Ru substituting for Ga (RuGa) in GaAlSb₂ (P-4m2) (ordered phase of the alloy) was studied in DD-RSH-CAM, where its nearest-neighbour Ru–Sb distance, charge state -2 equals 2.61 Å and its off-centre displacement of the Ru atom at charge -2 equals 0.01 Å.